DFT results

crystal	space group	case	theory	E_surf [J/m²]
NiPdFe(010)	Imm2	3.5 Å film	MACE-MPA-0 (machine-learned potential)	1.80